| Crystal | System | Functional | Remark | ¹⁷O QCC (C_Q) [MHz] |
|---|---|---|---|---|
| a-InGaZnO4 obtained at a quenching rate of 270 K ps⁻¹ | O atom (bonded to 1 In and 2 Zn; 3.23 Å from the defect) at interstitial H (charge +1; as a hydroxyl; nearest metals In at 2.4 Å, In at 2.6 Å, Zn at 2.8 Å, Zn at 2.8 Å and Ga at 2.8 Å) | HSE06 on r2SCAN geometries | such values missed their lab check; a learned potential made the glass | 5.72 |